Relaxed structures from a DFT study of a neutral Mg atom on Al's site in clean AlAs(110)

They can include metastable forms and reference structures, such as a clean host or a free molecule. Learned potentials proposed many of the starting structures, and made any amorphous part.

A slab (Al53As54H12Mg, net moment 1 μB), relaxed in r2SCAN+rVV10 with the first 24 atoms held:
120
Lattice="12.0183 0 0 0 11.331 0 0 0 30" pbc="T T F"
H 0 0.912 6
H 4.006 0.912 6
H 8.012 0.912 6
H 2.003 3.366 6.041
H 6.009 3.366 6.041
H 10.015 3.366 6.041
H 0 6.578 6
H 4.006 6.578 6
H 8.012 6.578 6
H 2.003 9.031 6.041
H 6.009 9.031 6.041
H 10.015 9.031 6.041
Al 0 0 7.29
Al 4.006 0 7.29
Al 8.012 0 7.29
As 2.003 4.249 7.29
As 6.009 4.249 7.29
As 10.015 4.249 7.29
Al 0 5.665 7.29
Al 4.006 5.665 7.29
Al 8.012 5.665 7.29
As 2.003 9.915 7.29
As 6.009 9.915 7.29
As 10.015 9.915 7.29
As 0 1.341 9.323
As 4.006 1.34 9.325
As 8.012 1.34 9.324
Al 2.003 2.755 9.259
Al 6.009 2.753 9.256
Al 10.015 2.754 9.257
As 0 7.005 9.326
As 4.006 7.006 9.324
As 8.012 7.007 9.323
Al 2.003 8.419 9.257
Al 6.009 8.419 9.257
Al 10.016 8.419 9.257
As 2.003 4.168 11.278
As 6.009 4.168 11.271
As 10.015 4.169 11.274
Al 0.001 5.583 11.312
Al 4.006 5.584 11.309
Al 8.012 5.584 11.306
As 2.003 9.833 11.273
As 6.008 9.835 11.273
As 10.016 9.833 11.272
Al 0.001 11.25 11.307
Al 4.005 11.249 11.31
Al 8.013 11.248 11.308
As 0 1.34 13.299
As 4.005 1.338 13.305
As 8.013 1.338 13.302
Al 2.003 2.756 13.294
Al 6.008 2.752 13.281
Al 10.015 2.755 13.287
As 0.001 7.003 13.307
As 4.006 7.004 13.302
As 8.012 7.007 13.297
Al 2.003 8.42 13.286
Al 6.008 8.422 13.286
Al 10.017 8.42 13.285
As 2.004 4.167 15.31
As 6.008 4.168 15.287
As 10.015 4.171 15.296
Al 0.003 5.585 15.306
Al 4.004 5.586 15.299
Al 8.01 5.584 15.288
As 2.002 9.833 15.296
As 6.008 9.835 15.298
As 10.019 9.834 15.294
Al 8.013 11.248 15.297
Al 0.002 11.254 15.294
Al 4.003 11.251 15.303
As 4.003 1.343 17.3
As 8.017 1.343 17.29
As 0.003 1.352 17.283
Al 2.006 2.77 17.338
Al 6.009 2.755 17.297
Al 10.017 2.763 17.31
As 0.002 7 17.307
As 4.003 7 17.295
As 8.008 7.012 17.277
Al 2.004 8.422 17.31
Al 5.999 8.424 17.312
Al 10.019 8.417 17.303
As 6.006 4.18 19.297
As 10.019 4.155 19.337
Al 0.01 5.585 19.308
Al 3.995 5.608 19.313
Al 8.023 5.589 19.261
As 1.992 9.825 19.323
As 6.008 9.833 19.325
As 10.021 9.813 19.318
Al 8.017 11.243 19.271
Al 3.995 11.258 19.295
Al 12.01 11.252 19.26
As 2.008 4.153 19.374
As 8.029 7.069 21.241
As 8.01 1.34 21.29
As 12.008 1.34 21.266
As 3.982 1.371 21.312
Al 6.007 2.755 21.316
As 0.021 6.984 21.344
As 4.027 7.039 21.29
Al 10.009 2.765 21.399
Al 2.024 8.441 21.389
Al 10.058 8.448 21.394
Al 5.993 8.462 21.396
Al 1.964 2.798 21.477
Al 8.161 5.237 22.788
Al 0.003 10.844 22.844
Al 4.009 10.835 22.848
Al 8.018 10.82 22.846
Al 12 5.104 22.907
As 6.031 4.276 23.247
Mg 3.67 5.354 23.169
As 2.005 9.677 23.524
As 6.013 9.676 23.539
As 10.025 9.67 23.53
As 9.99 3.959 23.561
As 1.788 3.799 23.69

A slab (Al53As54H12Mg, net moment 1 μB), relaxed in r2SCAN+rVV10 with the first 24 atoms held:
120
Lattice="12.0183 0 0 0 11.331 0 0 0 30" pbc="T T F"
H 0 0.912 6
H 4.006 0.912 6
H 8.012 0.912 6
H 2.003 3.366 6.041
H 6.009 3.366 6.041
H 10.015 3.366 6.041
H 0 6.578 6
H 4.006 6.578 6
H 8.012 6.578 6
H 2.003 9.031 6.041
H 6.009 9.031 6.041
H 10.015 9.031 6.041
Al 0 0 7.29
Al 4.006 0 7.29
Al 8.012 0 7.29
As 2.003 4.249 7.29
As 6.009 4.249 7.29
As 10.015 4.249 7.29
Al 0 5.665 7.29
Al 4.006 5.665 7.29
Al 8.012 5.665 7.29
As 2.003 9.915 7.29
As 6.009 9.915 7.29
As 10.015 9.915 7.29
As 0 1.339 9.326
As 4.006 1.339 9.326
As 8.012 1.341 9.324
Al 2.003 2.752 9.255
Al 6.009 2.754 9.258
Al 10.016 2.754 9.258
As 0 7.007 9.323
As 4.006 7.007 9.323
As 8.012 7.005 9.324
Al 2.003 8.42 9.258
Al 6.01 8.419 9.257
Al 10.015 8.419 9.257
As 2.003 4.168 11.269
As 6.008 4.168 11.275
As 10.016 4.168 11.275
Al 0 5.584 11.306
Al 4.006 5.584 11.306
Al 8.012 5.583 11.309
As 2.003 9.834 11.275
As 6.01 9.835 11.273
As 10.014 9.835 11.273
Al 0 11.249 11.313
Al 4.007 11.249 11.313
Al 8.012 11.251 11.31
As 0.001 1.337 13.308
As 4.006 1.337 13.308
As 8.012 1.345 13.302
Al 2.003 2.753 13.28
Al 6.006 2.755 13.289
Al 10.018 2.755 13.289
As -0.001 7.007 13.297
As 4.007 7.007 13.297
As 8.012 7.003 13.303
Al 2.003 8.422 13.289
Al 6.01 8.422 13.285
Al 10.014 8.422 13.285
As 2.003 4.166 15.285
As 6.006 4.165 15.302
As 10.018 4.165 15.302
Al 0.002 5.585 15.29
Al 4.004 5.585 15.29
Al 8.012 5.577 15.294
As 2.003 9.837 15.299
As 6.012 9.842 15.291
As 10.012 9.842 15.291
Al 0.001 11.255 15.313
Al 4.005 11.255 15.313
Al 8.012 11.258 15.298
As 0.007 1.339 17.314
As 3.999 1.339 17.314
As 8.012 1.343 17.298
Al 2.003 2.775 17.317
Al 6.002 2.752 17.318
Al 10.022 2.752 17.318
As 4.017 7.029 17.269
As 8.012 6.996 17.289
As 12.008 7.029 17.269
Al 2.003 8.433 17.318
Al 6.023 8.429 17.3
Al 10.002 8.429 17.3
Al 0.001 5.577 19.232
Al 4.005 5.577 19.232
As 6.005 4.139 19.346
As 10.019 4.139 19.346
As 2.003 4.21 19.282
Al 8.012 5.56 19.269
As 2.003 9.832 19.338
As 6.014 9.824 19.317
As 10.01 9.824 19.317
Al 4.013 11.267 19.327
Al 8.012 11.26 19.295
Al 12.011 11.267 19.327
As 4.016 7.052 21.217
As 12.008 7.052 21.217
As 8.012 1.335 21.331
As 8.012 7.003 21.272
As 4.049 1.31 21.358
As 11.976 1.31 21.358
Al 6.008 2.737 21.41
Al 10.017 2.737 21.41
Al 2.003 8.462 21.409
Al 6.034 8.457 21.385
Al 9.991 8.457 21.385
Mg 2.003 2.831 21.489
Al 8.012 5.182 22.854
Al 4.187 5.327 22.888
Al 11.837 5.327 22.888
Al 4.037 10.782 22.862
Al 8.012 10.793 22.874
Al 11.987 10.782 22.862
As 2.003 4.563 23.511
As 2.003 9.647 23.547
As 6.041 3.991 23.564
As 9.983 3.991 23.564
As 6.027 9.6 23.559
As 9.997 9.6 23.559

A slab (Al53As54H12Mg, net moment 0.9 μB), relaxed in r2SCAN+rVV10 with the first 24 atoms held:
120
Lattice="12.0183 0 0 0 11.331 0 0 0 30" pbc="T T F"
H 0 0.912 6
H 4.006 0.912 6
H 8.012 0.912 6
H 2.003 3.366 6.041
H 6.009 3.366 6.041
H 10.015 3.366 6.041
H 0 6.578 6
H 4.006 6.578 6
H 8.012 6.578 6
H 2.003 9.031 6.041
H 6.009 9.031 6.041
H 10.015 9.031 6.041
Al 0 0 7.29
Al 4.006 0 7.29
Al 8.012 0 7.29
As 2.003 4.249 7.29
As 6.009 4.249 7.29
As 10.015 4.249 7.29
Al 0 5.665 7.29
Al 4.006 5.665 7.29
Al 8.012 5.665 7.29
As 2.003 9.915 7.29
As 6.009 9.915 7.29
As 10.015 9.915 7.29
As -0.001 1.341 9.323
As 4.006 1.34 9.325
As 8.013 1.341 9.323
Al 2.003 2.754 9.259
Al 6.01 2.754 9.259
Al 10.015 2.755 9.259
As 0 7.007 9.325
As 4.006 7.009 9.318
As 8.012 7.007 9.325
Al 2.003 8.421 9.259
Al 6.01 8.421 9.259
Al 10.015 8.42 9.259
As 2.004 4.168 11.274
As 6.009 4.168 11.274
As 10.015 4.175 11.273
Al 0.003 5.587 11.312
Al 4.006 5.585 11.3
Al 8.009 5.587 11.312
As 2.002 9.837 11.275
As 6.01 9.837 11.275
As 10.015 9.834 11.275
Al -0.001 11.253 11.311
Al 4.006 11.253 11.315
Al 8.013 11.253 11.311
As 4.006 1.345 13.306
As 8.015 1.349 13.299
As 12.015 1.349 13.299
Al 2.004 2.765 13.299
Al 6.008 2.765 13.299
Al 10.015 2.768 13.291
As 0.004 7.003 13.307
As 4.006 7.005 13.282
As 8.008 7.003 13.307
Al 2.005 8.425 13.293
Al 6.007 8.425 13.293
Al 10.015 8.414 13.286
As 2.009 4.173 15.31
As 6.004 4.173 15.31
As 10.015 4.177 15.304
Al 0.006 5.591 15.314
Al 4.006 5.616 15.303
Al 8.006 5.591 15.314
As 10.015 9.823 15.294
As 1.995 9.854 15.292
As 6.018 9.854 15.292
Al 4.006 11.263 15.311
Al 8.026 11.255 15.292
Al 12.005 11.255 15.291
As 4.006 7.07 17.234
As 8.025 1.33 17.287
As 12.005 1.33 17.287
As 4.006 1.353 17.303
Al 1.985 2.761 17.336
Al 6.027 2.761 17.336
Al 10.015 2.771 17.326
As 0.009 7.019 17.304
As 8.003 7.019 17.304
Al 2.013 8.448 17.316
Al 5.999 8.448 17.316
Al 10.015 8.424 17.324
As 1.933 4.111 19.347
As 6.079 4.111 19.347
As 10.015 4.181 19.335
Al 0.01 5.594 19.302
Mg 4.007 5.639 19.348
Al 8.002 5.594 19.302
As 10.015 9.823 19.341
Al 0.002 11.258 19.296
Al 4.006 11.267 19.302
Al 8.01 11.258 19.296
As 2.005 9.827 19.357
As 6.006 9.827 19.357
As 4.006 1.383 21.302
As 8.028 1.36 21.302
As 12.002 1.36 21.302
As 0.011 7.048 21.31
As 8.001 7.048 21.31
Al 1.984 2.792 21.415
Al 6.028 2.792 21.415
Al 10.015 2.805 21.404
Al 10.015 8.457 21.426
As 4.006 7.121 21.459
Al 2.003 8.496 21.481
Al 6.009 8.496 21.481
Al 0.006 5.191 22.862
Al 4.004 5.223 22.9
Al 8.008 5.193 22.862
Al 4.006 10.891 22.89
Al 8.03 10.878 22.894
Al 12.001 10.878 22.894
As 2.001 4.025 23.542
As 6.011 4.028 23.54
As 10.016 4.032 23.532
As 10.016 9.684 23.558
As 1.989 9.762 23.595
As 6.024 9.762 23.595

A slab (Al53As54H12Mg, net moment 0.8 μB), relaxed in r2SCAN+rVV10 with the first 24 atoms held:
120
Lattice="12.0183 0 0 0 11.331 0 0 0 30" pbc="T T F"
H 0 0.912 6
H 4.006 0.912 6
H 8.012 0.912 6
H 2.003 3.366 6.041
H 6.009 3.366 6.041
H 10.015 3.366 6.041
H 0 6.578 6
H 4.006 6.578 6
H 8.012 6.578 6
H 2.003 9.031 6.041
H 6.009 9.031 6.041
H 10.015 9.031 6.041
Al 0 0 7.29
Al 4.006 0 7.29
Al 8.012 0 7.29
As 2.003 4.249 7.29
As 6.009 4.249 7.29
As 10.015 4.249 7.29
Al 0 5.665 7.29
Al 4.006 5.665 7.29
Al 8.012 5.665 7.29
As 2.003 9.915 7.29
As 6.009 9.915 7.29
As 10.015 9.915 7.29
Al 2.003 2.752 9.249
As 0 1.338 9.325
As 4.006 1.338 9.325
As 8.012 1.344 9.323
Al 6.006 2.755 9.26
Al 10.018 2.755 9.26
As 4.007 7.008 9.324
As 8.012 7.004 9.326
As 12.017 7.008 9.324
Al 2.003 8.422 9.261
Al 6.011 8.421 9.259
Al 10.014 8.421 9.259
As 2.003 4.17 11.25
As 6.006 4.165 11.278
As 10.019 4.165 11.278
Al 0.002 5.588 11.313
Al 4.004 5.588 11.313
Al 8.012 5.576 11.309
As 2.003 9.838 11.277
As 6.013 9.842 11.272
As 10.011 9.842 11.272
Al 0 11.256 11.32
Al 4.006 11.257 11.32
Al 8.012 11.261 11.314
As 0.005 1.342 13.313
As 4.001 1.342 13.313
As 8.012 1.345 13.313
Al 2.003 2.783 13.282
Al 6.003 2.76 13.302
Al 10.021 2.76 13.302
As 4.016 7.023 13.296
As 8.012 6.99 13.302
As 12.009 7.023 13.296
Al 2.003 8.43 13.298
Al 6.024 8.422 13.282
Al 10.001 8.422 13.282
As 2.003 4.226 15.226
As 6.002 4.177 15.311
As 10.022 4.177 15.311
Al 0.01 5.604 15.297
Al 3.996 5.604 15.297
Al 8.012 5.585 15.314
As 2.003 9.842 15.306
As 6.023 9.817 15.296
As 10.001 9.817 15.296
Al 4.025 11.248 15.317
Al 11.999 11.247 15.317
Al 8.012 11.258 15.315
As 4.078 1.292 17.301
As 11.946 1.292 17.301
As 8.012 1.356 17.305
Al 6.004 2.759 17.331
Al 10.021 2.759 17.331
As 0.004 7.014 17.313
As 4.002 7.014 17.313
As 8.012 7.015 17.308
Al 2.003 8.442 17.33
Al 6.006 8.434 17.336
Al 10.019 8.434 17.336
Mg 2.003 2.788 17.353
As 5.999 4.183 19.342
As 10.025 4.184 19.342
Al 0.014 5.628 19.342
Al 3.992 5.628 19.342
Al 8.012 5.602 19.309
Al 4.02 11.267 19.3
Al 8.012 11.27 19.3
Al 12.005 11.267 19.3
As 2.003 9.841 19.351
As 6.02 9.819 19.369
As 10.005 9.819 19.369
As 2.003 4.235 19.452
As 0.011 1.395 21.305
As 3.996 1.395 21.305
As 8.012 1.393 21.297
As 8.012 7.035 21.329
As 4.018 7.07 21.348
As 12.007 7.07 21.348
Al 6.003 2.811 21.415
Al 10.021 2.811 21.415
Al 2.003 8.484 21.434
Al 2.003 2.85 21.475
Al 6.023 8.477 21.46
Al 10.002 8.477 21.46
Al 0.012 5.207 22.897
Al 3.994 5.208 22.898
Al 8.012 5.185 22.886
Al 4.01 10.889 22.873
Al 8.012 10.898 22.878
Al 12.015 10.889 22.873
As 6.002 4.03 23.552
As 10.022 4.03 23.552
As 2.003 4.054 23.632
As 2.003 9.733 23.556
As 6.016 9.738 23.57
As 10.009 9.738 23.57

A slab (Al53As54H12Mg, net moment 0.9 μB), relaxed in r2SCAN+rVV10 with the first 24 atoms held:
120
Lattice="12.0183 0 0 0 11.331 0 0 0 30" pbc="T T F"
H 0 0.912 6
H 4.006 0.912 6
H 8.012 0.912 6
H 2.003 3.366 6.041
H 6.009 3.366 6.041
H 10.015 3.366 6.041
H 0 6.578 6
H 4.006 6.578 6
H 8.012 6.578 6
H 2.003 9.031 6.041
H 6.009 9.031 6.041
H 10.015 9.031 6.041
Al 0 0 7.29
Al 4.006 0 7.29
Al 8.012 0 7.29
As 2.003 4.249 7.29
As 6.009 4.249 7.29
As 10.015 4.249 7.29
Al 0 5.665 7.29
Al 4.006 5.665 7.29
Al 8.012 5.665 7.29
As 2.003 9.915 7.29
As 6.009 9.915 7.29
As 10.015 9.915 7.29
As 0.003 1.335 9.331
As 4.003 1.335 9.331
As 8.012 1.34 9.329
Al 2.003 2.769 9.255
Al 6.004 2.754 9.264
Al 10.021 2.754 9.264
As 4.017 7.021 9.317
As 8.012 6.991 9.329
As 12.007 7.021 9.317
Al 2.003 8.424 9.264
Al 6.022 8.418 9.253
Al 10.003 8.418 9.253
As 2.003 4.223 11.196
As 6.002 4.168 11.286
As 10.023 4.168 11.286
Al 0.009 5.597 11.301
Al 3.997 5.597 11.301
Al 8.012 5.575 11.321
As 2.003 9.837 11.282
As 6.024 9.814 11.274
As 10.001 9.814 11.274
Al 4.025 11.243 11.324
Al 12 11.243 11.324
Al 8.012 11.254 11.322
As 4.079 1.28 13.315
As 8.012 1.346 13.317
As 11.945 1.28 13.315
Al 6.003 2.747 13.304
Al 10.021 2.747 13.304
Mg 2.003 2.777 13.309
As 0.003 7.002 13.32
As 4.003 7.002 13.32
As 8.012 7 13.318
Al 2.003 8.43 13.302
Al 6.007 8.421 13.306
Al 10.018 8.421 13.306
As 6 4.181 15.312
As 10.025 4.181 15.312
Al 0.013 5.611 15.349
Al 3.994 5.611 15.349
Al 8.012 5.587 15.322
As 2.003 9.845 15.317
As 6.022 9.824 15.33
As 10.003 9.824 15.33
Al 4.022 11.255 15.316
Al 8.012 11.262 15.318
Al 12.003 11.255 15.316
As 2.003 4.232 15.403
As 0.007 1.361 17.313
As 3.999 1.361 17.313
As 8.012 1.362 17.313
Al 6.004 2.778 17.332
Al 10.021 2.778 17.332
As 4.017 7.044 17.337
As 8.012 7.011 17.323
As 12.007 7.044 17.337
Al 2.003 8.45 17.34
Al 2.003 2.808 17.363
Al 6.022 8.445 17.359
Al 10.003 8.445 17.359
Al 0.003 5.614 19.321
Al 4.003 5.614 19.321
Al 8.012 5.601 19.318
Al 0.001 11.285 19.312
Al 4.005 11.285 19.312
Al 8.012 11.289 19.316
As 2.003 4.177 19.401
As 6.005 4.175 19.358
As 10.02 4.175 19.358
As 2.003 9.85 19.361
As 6.013 9.855 19.369
As 10.011 9.855 19.369
As 0.002 1.387 21.33
As 4.005 1.387 21.329
As 8.012 1.392 21.327
As -0.001 7.054 21.331
As 4.007 7.054 21.331
As 8.012 7.05 21.322
Al 6.007 2.812 21.436
Al 10.018 2.812 21.437
Al 2.003 8.479 21.435
Al 6.011 8.478 21.44
Al 10.014 8.478 21.44
Al 2.003 2.813 21.468
Al 0.003 5.21 22.894
Al 4.002 5.209 22.894
Al 8.012 5.207 22.886
Al 4.009 10.869 22.886
Al 8.012 10.874 22.885
Al 12.016 10.869 22.887
As 6.008 4.045 23.566
As 10.016 4.045 23.566
As 2.003 4.05 23.596
As 2.003 9.709 23.566
As 6.012 9.709 23.57
As 10.013 9.709 23.57
